{"compound": "FeCoPtNi", "space_group": "Pmmm", "system": "+2.4% biaxial strain in the (010) plane", "method": "r2SCAN", "mean density of states in a window of roughly ±0.2 eV centred on EF [states/eV per atom]": 0.504, "avg. Fermi velocity vF [10⁵ m/s]": 4.634, "degree of spin polarisation around EF [%]": -44.49, "maximum spin magnetic moment on a single atom [μ_B]": 3.189}
{"compound": "Ruddlesden–Popper Li2La2Ti3O10", "method": "PBEsol", "average volume per atom [Å^3/atom]": 11.4}
{"compound": "Ir1 O7 Sr3 Zr1", "space_group": "I4mm", "method": "PBEsol", "average volume per atom [Å^3/atom]": 13.8}
{"compound": "In2Al2NAs3", "space_group": "R3m", "method": "PBEsol", "crystallographic density Dx [g/cc]": 4.926, "mean nearest-neighbour distance [Å]": 2.322, "lattice parameter along the a axis [Å]": 3.941, "cell parameter along the c axis [Å]": 39.27, "⟨dNN⟩ (N site, 4-fold coordination) [Å]": 2.204}